{"formula": "Ge4Se3S", "sg": "P-1", "case": "Re on Ge's site, an ordered alloy, on the 2i site with 1 S + 2 Se neighbours at a mean 2.53 Å", "xc": "HSE06 hybrid DFT", "distance from the Re atom to its nearest neighbour, S (charge +1) [Å]": 2.38, "displacement of the Re atom from the lattice site (charge +1) [Å]": 0.86, "distance from the Re atom to its nearest neighbour, S (charge 0) [Å]": 2.40, "displacement of the Re atom from the lattice site (charge 0) [Å]": 0.94, "distance from the Re atom to its nearest neighbour, S (charge -1) [Å]": 2.45, "displacement of the Re atom from the lattice site (charge -1) [Å]": 0.92}
{"formula": "(101) surface of α-cristobalite SiO2 with 4.9 Q³ silanols/nm²", "case": "band of the antisymmetric Hf-Cl stretch of Cl bonded to Hf (one mode per cell) at the reacting site after the step Hf-O-H* + HfCl4 → Hf-O-HfCl3* + HCl (earlier: HfCl4 binds at O-H and loses Cl as HCl, then H2O replaces the grafted group's Cl with OH, releasing HCl (three times)), 1.6 nm² cell", "xc": "rev-vdW-DF2", "remark": "such values missed their lab check in r2SCAN+rVV10; the product may have lower forms; less sure, as it couples to atoms that were held", "harmonic wavenumber [cm-1]": 302}
{"formula": "elementary step SiHCl3* → SiHCl2* + Cl* on CoSi2(111) (Si termination) with PF3 pre-adsorbed at 1.8 per nm²", "case": "1.12 nm² cell", "xc": "harmonic transition-state theory on r2SCAN+rVV10//rev-vdW-DF2", "remark": "the same calculation in rev-vdW-DF2 missed its lab check on clean surfaces' barriers", "log10 of the forward rate constant in s⁻¹ (200 °C)": -0.8, "log10 of the forward rate constant in s⁻¹ (300 °C)": 1.5, "log10 of the forward rate constant in s⁻¹ (400 °C)": 3.1, "log10 of the backward rate constant in s⁻¹ (300 °C, per site at unit coverages)": -4.5, "log10 of the reaction probability per collision from the gas (300 °C, if the layer doesn't block it)": -10.5}
{"formula": "amorphous InGaZnO4 surface at a coverage of 6.9 OH per nm²", "case": "N atom (in C8H20N2OTa; bonded to 2 C and Ta) of the adsorbed product of the step O-Ta(NtBu)(NEt2)2* + H2O → O-Ta(NtBu)(NEt2)(OH)* + HNEt2 (earlier: Ta(NtBu)(NEt2)3 binds at O-H and loses NEt2 as HNEt2), coverage 0.86 per nm²", "xc": "PBEsol ΔSCF on r2SCAN+rVV10 geometries", "remark": "its lab check passed, but had no case like this; one small patch, and a learned potential made the glass; the surface is metastable, as it has a lower form; the product may have lower forms", "core-level N 1s binding energy (from the vacuum level of the adsorbate-free surface, calibrated to one measured line) [eV]": 402.19}
{"formula": "baddeleyite (ZrO2)", "case": "Sn atom occupying a Zr lattice site, charge -1, spin 1/2, about C1 symmetry, nucleus: O with 3 Zr at 2.12 to 2.21 Å, 2.53 Å from the atom with the most spin", "xc": "HSE06 hybrid DFT", "remark": "this charge is never the stable one", "net p spin on the atom (in its PAW sphere) [electrons]": 0.024}
{"formula": "TiN(111), with a full layer of NH in the places of the next N", "case": "reaction N-TiCl3* + NH3 + NH3 → N-TiCl2(NH2)* + NH3·HCl (co-reactant's ligand exchange; following N-H* + TiCl4 → N-TiCl3* + HCl; the grafted Ti is bonded to one N and two NH of the surface), 0.93 nm² cell", "xc": "r2SCAN+rVV10", "remark": "the saddle covers only a later part of the step; the saddle covers only part of the step; the saddle may be that of another motion", "Bader charge of the reacting Ti atom at the transition state [e]": 2.02, "Bader charge of the reacting Cl atom at the transition state [e]": -0.74, "Bader charge of the reacting H atom at the transition state [e]": 0.43}
{"formula": "amorphous 2:3:1 indium-gallium-zinc oxide", "case": "O atom (bonded to 3 In and 1 Zn at 2.06 to 2.33 Å), defect-free, quenched sample 4", "xc": "HSE06 on r2SCAN geometries", "remark": "such values missed their lab check; a learned potential made the glass", "quadrupole coupling C_Q of ¹⁷O [MHz]": 2.79}
{"formula": "AlTa2C", "sg": "P6_3/mmc", "case": "interstitial Cl diffusion, in the fastest direction, within the (001) plane, under 1 bar each of HCl and H2, as if the solution stayed dilute and no compound formed", "xc": "RPBE + harmonic transition-state theory on rescaled r2SCAN geometries and vibrations", "remark": "not checked against measurements", "log10 of the permeability in atoms/(m s) (100 °C)": -58.8, "log10 of the permeability in atoms/(m s) (400 °C)": -24.9, "log10 of the permeability in atoms/(m s) (800 °C)": -9.1}
{"formula": "MoP", "sg": "P-6m2", "case": "suspended (11-20)-oriented film, 0.65 nm in thickness,, 4 atomic layers, with 5.6 H atoms/nm² adsorbed in an ordered layer on the top face", "xc": "r2SCAN meta-GGA", "remark": "magnetic here, unlike the bulk, perhaps spuriously; functionals differ widely on its moments", "density of states at the Fermi level (per atom of the conductor) [states/(eV atom)]": 0.471}
{"formula": "vacancy-compensated Ce-doped zinc-blende Zn0.67Mg0.33O (Ce on 2.08% and vacancies on 2.08% of cation sites)", "case": "stress-free, one quasi-random Zn30Mg16CeO48 cell", "xc": "DFT (PBEsol)", "remark": "not checked against measurements", "lattice constant a [Å]": 4.557}
{"formula": "rhodium (111) surface, bare before adsorption, with 8.0 × 10¹⁴ O atoms/cm² adsorbed", "case": "removal of one surface atom as Rh(g), 0.75 nm² cell", "xc": "rev-vdW-DF2//r2SCAN+rVV10", "remark": "not checked against measurements; an upper bound; r2SCAN+rVV10's magnetism here may be an artefact", "removal energy (at the easiest site found, with any ligands taken from the surface) [eV]": 7.25}
{"formula": "gaseous Re(C2H5)Cl4", "xc": "r2SCAN-D4//ωB97X-V", "remark": "the singlet is spin-contaminated, so the true gap may be twice this; strong spin-orbit coupling is left out", "energy of the singlet relative to the triplet [kJ/mol]": 34.6}
{"formula": "Ag atom adsorbed on the surface of a freestanding 1T-HfS2 monolayer", "xc": "r2SCAN+rVV10", "most stable charge with Fermi level in mid gap [e]": 1}
{"formula": "Br-substituted cubic ZnS (F-43m) ([Br] = 1.6×10²¹ cm⁻³, 6.25% of S sites)", "case": "periodic array of neutral dopants, at the undoped r2SCAN lattice, no spin-orbit coupling", "xc": "HSE06 on r2SCAN geometries", "remark": "not checked against measurements", "band velocity relative to the undoped band's (corrected for the array's band folding, at the Fermi surface)": 1.08, "spectral weight kept by the unfolded band (at the Fermi surface) [%]": 89, "share of the band on Br (at the Fermi surface) [%]": 1.9, "share of the band on the replaced atom before doping (at the Fermi surface) [%]": 3.4}
{"formula": "surface reaction CCO_ads → C2_ads + O_ads on Mo(321) with 18.9 × 10¹⁴ cm⁻² of preadsorbed O", "case": "1.11 nm² cell", "xc": "harmonic transition-state theory on optB88-vdW//rev-vdW-DF2", "remark": "the same calculation in rev-vdW-DF2 missed its lab check on clean surfaces' barriers; the surface itself rearranges; the layer rearranges into a higher form than its reference, and a lower one may exist; an adsorbed state may be short-lived; the layer has a lower arrangement that the search missed; the barrier may be too high, as the path starts above the reactants' lowest state; counts from the reactant's rearranged layer; the top may be too high, as its layer is in a higher form than the reactant's; may include a further rebuilding of the surface", "log10 of the backward rate constant in s⁻¹ (300 °C, per site at unit coverages)": -10.3}
{"formula": "germanium (100) (clean p(2×2) asymmetric-dimer starting surface, HBr uptake 4.7 nm⁻²)", "case": "recoil ejection of Br from the surface, kick along the outward normal to the Br atom, which has 1 Br-Ge bond to the surface and is outermost, 1.28 nm² cell at 0 K, one trajectory after a recoil of 3.991 eV", "xc": "r2SCAN molecular dynamics", "force pulling the Br back (at 18.39 fs) [eV/Å]": 2.07, "force pulling the Br back (at 38.19 fs) [eV/Å]": 1.82, "force pulling the Br back (at 60.19 fs) [eV/Å]": 1.49, "force pulling the Br back (at 90.99 fs) [eV/Å]": 0.94, "force pulling the Br back (at 132.79 fs) [eV/Å]": 0.34}
{"formula": "amorphous 4:1:1 indium-gallium-zinc oxide", "case": "O atom (bonded to 2 In and 1 Ga; 3.35 Å from the defect) at an O vacancy holding one H (charge +1; as H on metal; the missing O was bonded to 3 In; nearest metals In at 2.1 Å, In at 2.2 Å, In at 2.2 Å, In at 3.0 Å and In at 3.5 Å)", "xc": "HSE06 on r2SCAN geometries", "remark": "such values missed their lab check; a learned potential made the glass", "quadrupole coupling C_Q of ¹⁷O [MHz]": 6.08}
{"formula": "a Ga vacancy near the interface of Al2O3 on Ga-terminated GaAs(001)", "case": "3.2 Å into the GaAs from interface 1, the upper cation-terminated (001) face of GaAs against Al2O3, at a site bonded to 4 As", "xc": "HSE06 hybrid DFT", "remark": "one site in one model; a metastable level; includes a wider rearrangement of the stack; not converged with the cell's size; this method missed its lab check; includes rebonding", "vertical level above valence band of GaAs (charge -2 to -1) [eV]": 0.16, "relaxation energy after the vertical transition (charge -2 to -1) [eV]": 0.98, "mass-weighted displacement ΔQ between the charge states (-1/-2) [amu^½ Å]": 15.4}
{"formula": "bare InAs(110)", "case": "etch step *InBr + Br2(g) → *InBr-Br + Br (on 1 As), where Br is shared with In (Br2 splitting its Br-Br bond; once the site has reacted with 1 Br2), 1.57 nm² cell", "xc": "r2SCAN+rVV10", "remark": "not checked against measurements; a barrierless path may exist; a higher saddle may lie on the way; a lower path may exist; the saddle covers only a later part of the step", "activation barrier (from the start of the path) [eV]": 0.24, "transition-state energy (relative to the separated reactants) [eV]": -2.31}
{"formula": "amorphous In-Ga oxide (In:Ga = 2:1)", "case": "O atom (neighbours Ga at 1.97 Å (which has 4 O), Ga at 2.10 Å (5 O), In at 2.12 Å (6 O), In at 2.23 Å (7 O); 1.89 Å from the defect) at an O vacancy (charge +2; the missing O was bonded to 2 In and 1 Ga; nearest metals Ga at 2.0 Å, In at 2.3 Å, In at 2.5 Å, Ga at 2.7 Å and In at 3.0 Å), 1 eV broadening, energy scale calibrated to ZnO's measured peak", "xc": "r2SCAN with a full core hole", "remark": "such values missed their lab check; a learned potential made the glass", "onset of the O K-edge absorption (where the cross-section reaches 0.25 Mb) [eV]": 532.33, "centroid of the O K-edge absorption (over 528 to 548 eV) [eV]": 538.38, "peak energy of the O K-edge absorption (1st of 2 peaks) [eV]": 534.2, "peak energy of the O K-edge absorption (2nd of 2 peaks) [eV]": 540.2}
{"formula": "uncovered (10-10) surface of hexagonal wurtzite-type ZnO", "case": "ordered monolayer of the thiol C6H6S (R-SH → RS* + H*, R = phenyl, H* on a surface anion), 2.98 molecules per nm², 1 per cell", "xc": "optB88-vdW on rev-vdW-DF2 geometries", "remark": "not checked against measurements", "reaction energy per molecule (from the uncoated surface and the gas, negative if favourable) [eV]": -2.47}
{"formula": "first intermediate in the aqueous cleavage of the Si-Ge bond of Si(GeH3)3-GeH3 (a cluster model of SiGe) by water (helped by NH3)", "case": "3 further explicit waters, etchant at 1 mol/L, associative path; at this point: adduct", "xc": "ωB97M-V/SMD//B3LYP-D4", "Si-Ge Wiberg bond order (bond to the leaving group)": 0.95, "intrinsic atomic orbital charge on the central Si [e]": 0.40, "intrinsic atomic orbital charge on the leaving Ge [e]": 0.20, "Si-O Wiberg bond order (new bond)": 0.41}
{"formula": "amorphous 3:1:1 indium-gallium-zinc oxide", "case": "O atom (bonded to 3 In and 1 Zn; 2.34 Å from the defect) at an O vacancy holding one H (charge +1; as H on metal; the missing O was bonded to 2 In, 1 Ga and 1 Zn; nearest metals Ga at 1.8 Å, Zn at 2.3 Å, In at 2.6 Å, In at 2.9 Å and In at 3.1 Å)", "xc": "r2SCAN meta-GGA", "remark": "such values missed their lab check; a learned potential made the glass", "quadrupole coupling C_Q of ¹⁷O [MHz]": 4.11, "field-gradient asymmetry η": 0.53}
{"formula": "HfO2 (polar orthorhombic Pca2₁) doped with Ca on 6.25% of the cation sublattice and charge-balanced by vacancies on 3.12% of O sites", "case": "(111) film at 0% biaxial strain, one quasi-random Hf30Ca2O62 cell, uniform polarization reversal with oxygen crossing the cation planes, through Pbcm", "xc": "r2SCAN+rVV10", "remark": "not checked against measurements", "switching barrier [meV per formula unit]": 157.1, "energy of the reversed state relative to the start, with the dopants left in place [meV per formula unit]": 0.0, "spontaneous polarization (half the charge switched along c) [μC/cm²]": 64.8, "spontaneous polarization (normal to the film) [μC/cm²]": 37.6}
{"formula": "reaction Al(CH3)2Cl* → Al(CH3)Cl* + CH3* on Al/Ni-terminated NiAl(110) precovered with 3.0 (EtCp) per nm²", "case": "1.64 nm² cell", "xc": "harmonic transition-state theory on r2SCAN+rVV10//rev-vdW-DF2", "remark": "the same calculation in rev-vdW-DF2 missed its lab check on clean surfaces' barriers; may be too fast, as any rise to the separated fragments isn't counted", "log10 of the reaction probability per collision from the gas (300 °C, if the layer doesn't block it)": -10.5}
{"formula": "wurtzite AlN", "sg": "P6_3mc", "case": "complex formed by a Zn atom occupying an Al lattice site and a Mg atom occupying an Al lattice site, in its lowest form at each charge", "xc": "r2SCAN meta-GGA", "remark": "not checked against measurements", "lowest principal value of the elastic dipole (positive if it expands the crystal) (charge -1, Fermi level at the valence band top) [eV]": 0.5, "middle principal value of the elastic dipole (positive if it expands the crystal) (charge -1, Fermi level at the valence band top) [eV]": 16.5, "highest principal value of the elastic dipole (positive if it expands the crystal) (charge -1, Fermi level at the valence band top) [eV]": 17.0}
{"formula": "Si-I", "case": "complex formed by an interstitial Cu atom and a substitutional Zn dopant, net spin 2 μB at charge +1 and 1 μB at charge 0", "xc": "HISS", "remark": "the spin is unsure; such barriers missed their lab check, and real ones can be far lower", "Marcus capture barrier (electron capture at charge +1) [eV]": 2.22, "Marcus capture barrier (hole capture at charge 0) [eV]": 0.00}
{"formula": "hydroxylated monoclinic HfO2(-111), with 2.3 terminal OH and 2.3 bridging OH per nm²", "case": "reaction W(CO)6 → W(CO)5* + CO (neutral ligand's displacement), 1.31 nm² cell", "xc": "rev-vdW-DF2//r2SCAN+rVV10", "remark": "not checked against measurements; a more strongly bound state lies off this path", "adsorption energy before reaction (negative if bound) [eV]": -0.65}
{"formula": "GaAs(110) (clean surface)", "case": "intact adsorbed Ta(NMe2)5, coverage 0.74 per nm²", "xc": "r2SCAN on r2SCAN+rVV10 geometries", "shift of the vacuum level by the adsorbate (relative to the adsorbate-free surface) [eV]": -1.15}
{"formula": "amorphous 1:4:1 indium-gallium-zinc oxide", "case": "O atom (bonded to 3 Ga; 2.82 Å from the defect) at an O vacancy (charge 0; the missing O was bonded to 1 In and 2 Ga; nearest metals In at 1.2 Å, Ga at 1.6 Å, Ga at 3.2 Å, Ga at 3.3 Å and Ga at 3.4 Å)", "xc": "LAK on r2SCAN geometries", "remark": "such values missed their lab check; a learned potential made the glass; includes a lasting rearrangement of the glass", "quadrupole coupling C_Q of ¹⁷O [MHz]": 5.48}
{"formula": "polar o-ZrO2 with 6.25% of the cations replaced by Ce", "case": "clamped to the polar phase's (111) plane at +1% biaxial strain, in its own lowest orientation, one quasi-random Zr30Ce2O64 cell", "xc": "DFT (PBEsol)", "remark": "not checked against measurements", "shortest edge of the pseudocubic cell [Å]": 5.100, "middle edge of the pseudocubic cell [Å]": 5.116, "longest edge of the pseudocubic cell [Å]": 5.294}
{"formula": "reaction Co(CH2CHCH2)(CO)3* → Co(CH2CHCH2)(CO)2* + CO* on Co/Si-terminated CoSi(100) precovered with 6.4 Cl per nm²", "case": "1.56 nm² cell", "xc": "r2SCAN+rVV10//rev-vdW-DF2", "remark": "the same calculation in rev-vdW-DF2 missed its lab check on clean surfaces' barriers; the barrier may be too high, as the path starts above the reactants' lowest state; the saddle has no imaginary mode on a rigid slab; the surface itself rearranges; the energy of spin polarization is rev-vdW-DF2's; the layer rearranges into a higher form than its reference, and a lower one may exist; the slab's lower magnetic state isn't used; the clean surface's value is doubtful", "energy of the transition state less that on the clean surface, both relative to the gas [eV]": 2.15}